## AgPt₄La (space group F4̄3m)
DFT-HSE06 results
density of states within about 0.2 eV of the Fermi level: 0.565 states/eV per atom

## MoZr₂TiN₄ (space group P3m1), on the lattice of TiNb2MoN4
DFT-PBEsol results
density of states within about 0.2 eV of the Fermi level: 0.658 states/eV per atom
spin polarisation near the Fermi level: 3.24 %
largest spin moment on one atom: 0.166 μB

## ZnAgMg (space group P6̄m2)
DFT-PBEsol results
density of states within about 0.2 eV of the Fermi level: 0.273 states/eV per atom
mean Fermi velocity: 10.58 10⁵ m/s
shear modulus (Hill average): 34.85 GPa
Young's modulus (Hill average): 90.58 GPa
elastic constant C11: 155.1 GPa
elastic constant C12: 74.11 GPa

## Heusler SnNi₂Hf
DFT-r2SCAN results
density of states within about 0.2 eV of the Fermi level: 0.494 states/eV per atom
mean Fermi velocity: 4.196 10⁵ m/s
Drude plasma energy (mean over directions): 4.142 eV
resistivity times mean free path, ρλ (mean over directions): 13.66 10⁻¹⁶ Ω m²

## Si₃GeSn₂ (space group P3m1)
WC results
density of states within about 0.2 eV of the Fermi level: 0.027 states/eV per atom

## NiPdCaP₂ (space group I4̄m2)
DFT-HSE06 results
density of states within about 0.2 eV of the Fermi level: 0.312 states/eV per atom
shear modulus (Hill average): 61.15 GPa
Young's modulus (Hill average): 158.1 GPa
elastic constant C11: 204.2 GPa
elastic constant C12: 66.87 GPa
elastic constant C13: 94.20 GPa

## Cu₅Ge (space group Cmmm), on the lattice of Cu5Si
DFT-PBEsol results
density of states within about 0.2 eV of the Fermi level: 0.299 states/eV per atom

## WTa₃CN₃ (space group Pm)
DFT-PBEsol results
density of states within about 0.2 eV of the Fermi level: 0.067 states/eV per atom
shear modulus (Hill average): 259.4 GPa
Young's modulus (Hill average): 630.7 GPa
Poisson's ratio (Hill average): 0.216
longitudinal speed of sound in a polycrystal: 6.833 km/s
transverse speed of sound in a polycrystal: 4.113 km/s

## TiScN (space group P6̄m2), on the lattice of ScZrN
DFT-PBEsol results
density of states within about 0.2 eV of the Fermi level: 0.654 states/eV per atom
Drude plasma energy (mean over directions): 1.795 eV
Drude plasma energy (in the basal plane): 1.952 eV
Drude plasma energy (along c): 1.430 eV
resistivity times mean free path, ρλ (mean over directions): 39.38 10⁻¹⁶ Ω m²
resistivity times mean free path, ρλ (in the basal plane): 37.23 10⁻¹⁶ Ω m²

## VTa₅ (space group Cmmm), +2.25% biaxial strain in the (010) plane
DFT (LDA) results
density of states within about 0.2 eV of the Fermi level: 1.534 states/eV per atom

## inverse Heusler Fe2CoSi (space group F-43m), +0.75% biaxial strain in the (001) plane
DFT-HSE06 results
remark: doubtful: the run may have ended in a false, metastable or unconverged electronic or spin state
density of states within about 0.2 eV of the Fermi level: 0.491 states/eV per atom
spin polarisation near the Fermi level: -49.14 %
largest spin moment on one atom: 3.042 μB
energy relative to the unstrained cell: -9.443 meV/atom
mean in-plane stress, positive in tension: -0.511 GPa

## BaPdInSn2 (space group I4mm)
DFT-PBEsol results
density of states within about 0.2 eV of the Fermi level: 0.371 states/eV per atom
shear modulus (Hill average): 26.52 GPa
Young's modulus (Hill average): 69.58 GPa
elastic constant C11: 99.90 GPa
elastic constant C12: 34.30 GPa
elastic constant C13: 48.12 GPa

## BiPbAu (space group F4̄3m)
DFT-PBEsol results
density of states within about 0.2 eV of the Fermi level: 0.391 states/eV per atom
mean Fermi velocity: 8.366 10⁵ m/s

## Zr₂SSeTe₂ (space group P3m1)
HSE06+D3(BJ) results
density of states within about 0.2 eV of the Fermi level: 0.113 states/eV per atom

## RuB₂ (ruthenium diboride) (space group Pmmn), +1% biaxial strain in the (010) plane
MGGAC results
density of states within about 0.2 eV of the Fermi level: 0.189 states/eV per atom

## Ru₂Ta₂CN (space group Pm)
HISS results
density of states within about 0.2 eV of the Fermi level: 0.309 states/eV per atom

## Ti₂S (space group P3̄m1), on the lattice of Hf2S
LAK results
density of states within about 0.2 eV of the Fermi level: 0.548 states/eV per atom
mean Fermi velocity: 2.194 10⁵ m/s

## AuV₂ (space group C2/m), -0.8% uniaxial strain along [001]
DFT-PBEsol results
density of states within about 0.2 eV of the Fermi level: 0.989 states/eV per atom
energy relative to the unstrained cell: 0.295 meV/atom
uniaxial stress, positive in tension: -0.761 GPa

## W2N (space group P63/mmc), +1.5% biaxial strain in the (10-10) plane
DFT-r2SCAN results
density of states within about 0.2 eV of the Fermi level: 0.554 states/eV per atom
energy relative to the unstrained cell: 10.55 meV/atom
mean in-plane stress, positive in tension: 8.874 GPa

## HgAu₂GeTe₄ (space group I4̄2m)
DFT-HSE06 results
density of states within about 0.2 eV of the Fermi level: 0.027 states/eV per atom

## Ta2WRu (space group F-43m)
TPSS results
density of states within about 0.2 eV of the Fermi level: 0.655 states/eV per atom
mean Fermi velocity: 3.353 10⁵ m/s

## SnInNb₆ (space group Pm3̄), -2% uniaxial strain along [001]
optB88-vdW results
density of states within about 0.2 eV of the Fermi level: 1.435 states/eV per atom

## RuMo₃ (space group Pm3̄n)
OFR2 results
density of states within about 0.2 eV of the Fermi level: 1.136 states/eV per atom

## Al3N2As (space group P3m1)
DFT-HSE06 results
density of states within about 0.2 eV of the Fermi level: 0.106 states/eV per atom